Calculated properties

rhombohedral La₃InS₆ in R3, No. 146 by r2SCAN+D3(BJ) (remark: doubtful) → hole effective mass m_h* harmonically averaged over directions 2.079 m_e
cubic Ba₃SnTe₄ in Pm3̄m, No. 221 by DFT (LDA) (remark: doubtful) → hole effective mass m_h* harmonically averaged over directions 0.134 m_e
rhombohedral MgTl₂O₂ in R3̄m, No. 166 by OFR2 → hole effective mass m_h* harmonically averaged over directions 0.649 m_e
H2GaCl5 in P1 by DFT (LDA) → hole effective mass m_h* harmonically averaged over directions 1.450 m_e
Rb2AcBiS4 in P2/m by DFT-PBEsol → hole effective mass m_h* harmonically averaged over directions 0.733 m_e, arithmetic mean of the Voigt and Reuss shear moduli 21.65 GPa, VRH Young's modulus 54.88 GPa, Poisson's ratio (Hill) 0.267, polycrystalline longitudinal sound velocity 3.657 km s⁻¹
tetragonal PbSi₄C₅ in I4̄m2, No. 119 by DFT-r2SCAN (remark: doubtful) → hole effective mass m_h* harmonically averaged over directions 0.556 m_e
AuCu2PSe4 in I-42m by HLE17 → hole effective mass m_h* harmonically averaged over directions 0.183 m_e
rhombohedral Cs₅CuSb₂ in R3̄m, No. 166 by DFT-PBEsol → hole effective mass m_h* harmonically averaged over directions 0.760 m_e, arithmetic mean of the Voigt and Reuss shear moduli 5.06 GPa, VRH Young's modulus 13.58 GPa, c11 26.46 GPa, c12 11.55 GPa, c13 4.46 GPa